interface between Si2N2O and Si(001), Si dangling bond (backed by three Si, a centre of the Pb family) with added OH near the interface, located in Si, interface 1 at a distance of 0.9 Å by HSE06 (remark: one site in one model; the site was built around H, so may be tight; a lower structure may be missing; its depth differs with its charge; not checked against measurements) -> free-radical OH binding energy (positive for binding), total charge 0 unchanged 4.13 eV, ΔEb (positive if bound) relative to a free OH radical for EF = E_VBM(Si) 4.00 eV, E_bind (gas-phase OH radical reference, >0 = bound), EF at midgap of Si 4.13 eV, OH binding energy vs. the free radical, positive when bound, EF at the Si CBM 4.10 eV
reaction Ni(CH2CHCH2)(Cp)* → Ni(Cp)* + CH2CHCH2* on Ni-terminated δ-Ni2Si(100) (axes b < a < c) precovered with 1.9 CH2CHCH2 per nm², A = 1.05 nm² by optB88-vdW//rev-vdW-DF2 (remark: the same calculation in rev-vdW-DF2 missed its lab check on clean surfaces' barriers; the layer rearranges into a higher form than its reference, and a lower one may exist; no saddle was found on the path; it binds differently on the clean surface; the clean surface's value is doubtful) -> ΔE_max of the proposed path (covered − clean surface, gas-phase reference) 1.52 eV
β-Si3N4 (P63/m), H–vacancy complex (H_i–V_Si), net spin moment: 1 μB for charge -2, 0 μB for charge -3 by HSE06 + one-dimensional multiphonon theory (remark: one charge is never the lowest (negative U); from an extrapolated curve; other routes probably dominate; such values missed their lab check badly, and real capture can be far faster) -> hole-capture cross section of the -3 charge state at 300 K, direct multiphonon process 1.3e-21 cm², hole-capture cross section of the -3 charge state at 150 K, direct multiphonon process 2e-21 cm², hole-capture cross section of the -3 charge state at 450 K, direct multiphonon process 1.5e-21 cm², hole trapping coefficient at 300 K via direct multiphonon emission, trap charge state -3 prior to capture 1.5e-14 cm³/s, apparent activation energy Eσ for hole capture at charge -3, from the cross-section near 300 K 0.00 eV
charge-compensated La-doped tetragonal HfO2 (P42/nmc) with La on 6.25% of cation sites and vacancies on 1.56% of O sites, εxx = εyy = -2% referred to the polar phase's (001) plane, this phase's own lowest-energy orientation, one SQS realization, Hf30La2O63 by LDA (remark: the same calculation in r2SCAN+rVV10 missed its lab check; the tetragonal cell is distorted, and is tetragonal only on average) -> ΔE relative to the polar Pca2_1 film 20.6 meV per formula unit
HF* on Al-terminated Ni2Al3(10-11) by RPBE//rev-vdW-DF2 (remark: the same calculation in rev-vdW-DF2 missed its lab check) -> adsorption energy, with more negative values meaning stronger binding -0.14 eV
baddeleyite (ZrO2), Ta–Sc complex (Ta_Zr–Sc_Zr), lowest-energy structure taken separately for each charge by r²SCAN (remark: its two charges lie on unlike sites or axes; not checked against measurements) -> charge-state transition level (0/-) referenced to the VBM 4.06 eV, pressure dependence of the (0/-1) level above EV, d(ET − EV)/dP 15 meV/GPa, pressure coefficient of EC − ε(0/-1) -15 meV/GPa
amorphous In-Ga-Zn-O (In:Ga:Zn = 3:2:1), O atom (bonded to 2 In and 1 Ga; 2.80 Å from the defect) at interstitial H (charge +1; as a hydroxyl; nearest metals In at 2.6 Å, In at 2.6 Å, Ga at 2.6 Å, Ga at 2.7 Å and In at 3.0 Å) by r²SCAN (remark: such values missed their lab check; a learned potential made the glass) -> ¹⁷O NMR quadrupolar coupling parameter C_Q 5.27 MHz, quadrupolar asymmetry parameter ηQ 0.30
wurtzite AlN (P63mc), N–Zr complex (N_i–Zr_Al), charge 0, Cs symmetry, local vibrational mode: the only one by PBEsol at r2SCAN's lattice -> harmonic wavenumber ν̃ 1105 1/cm
Ta2N (P-31m), interstitial Mg atom (Mg_i) by optB86b-vdW on r2SCAN geometries (remark: not checked against measurements) -> solution energy of Mg relative to bulk Mg 7.85 eV
gas-phase dissociative ionization e⁻ + ScCl3(NMe3) → ScCl3⁺ + NMe3 + 2 e⁻ by r2SCAN-D4//ωB97X-D3(BJ) (remark: not checked against measurements) -> thermodynamic threshold energy at 0 K 12.46 eV
amorphous In-Ga-Zn-O (In:Ga:Zn = 1:1:2), O atom (of a hydroxyl; neighbours Zn at 2.08 Å (which has 5 O), In at 2.10 Å (5 O), Zn at 2.22 Å (4 O); H at 1.016 Å; 1.02 Å from the defect) at interstitial H (charge -1; as a hydroxyl; nearest metals Zn at 2.2 Å, In at 2.4 Å, Zn at 2.4 Å, Zn at 2.7 Å and Zn at 3.0 Å) by HSE06 on r2SCAN geometries (remark: such values missed their lab check; a learned potential made the glass; it may ionize in a larger cell; metals trap two of the electrons, and in HSE06 such forms are almost never as stable as charge +1) -> ¹⁷O NMR quadrupolar coupling parameter C_Q 5.36 MHz, quadrupolar asymmetry parameter ηQ 0.49
amorphous Ga-Zn-O with Ga:Zn = 1:2, Zn atom (bonded to 4 O at 1.86 to 2.11 Å), non-defective cell, melt-quench realization 5 by r2SCAN with semicore states (remark: such values missed their lab check; a learned potential made the glass) -> QCC C_Q for Zn-67 33.6 MHz
wurtzite ZnO, Li–Ag complex (Li_Zn–Ag_Zn), charge 0, spin 1, about Cs symmetry, nucleus: O with 3 Zn at 2.01 to 2.02 Å and 1 Ag at 2.10 Å, 2.1 Å from the atom with the most spin by DD-PBE0 on HSE06 geometries -> Fermi contact hyperfine coupling a_iso of ¹⁷O -23.4 MHz, ¹⁷O anisotropic HFCC A_aniso (A∥ = A_iso + 2A_aniso) -30.5 MHz, nuclear quadrupole coupling constant of ¹⁷O -7.16 MHz, ∫(ρ↑ − ρ↓) dV over the atom's Voronoi cell 0.393 electrons
F-Ge(111) surface with each top Ge atom singly terminated, etch step (*Ge)2GeF2 + H2O(g) → (*Ge)GeF2(OH) + *GeH (H2O breaking the Ge-Ge back bond; once the site has reacted with 1 F2), in-plane cell area of 1.25 nm² by HSE06-D3(BJ)//r2SCAN+rVV10 with a ωB97M-V cluster correction (remark: r2SCAN+rVV10 missed its lab check on barriers; an adsorbed atom starts beneath the surface) -> reaction barrier measured from the adsorbed initial state 1.32 eV, ETS (relative to separated reactants) 0.85 eV, Ea,rev 0.69 eV
fcc Rh Σ9 (114)[1-10] symmetrical tilt grain boundary with Ti impurity, Γ = 1/1.23 atoms/nm² by GGA-PBEsol (remark: the same calculation in r2SCAN missed its lab check) -> segregation energy at the preferred site with respect to the substitutional position in bulk Rh (negative = exothermic) -0.33 eV
a-SiOC with 9% C and no H, with a single Sn interstitial, charge state q = +2, electron chemical potential at midgap, average over the cells' most stable sites by r2SCAN+rVV10 on r2SCAN geometries (remark: not checked against measurements; the glass is a bond-switching model) -> solution energy relative to bulk Sn 2.18 eV, insertion energy relative to an isolated Sn atom -1.21 eV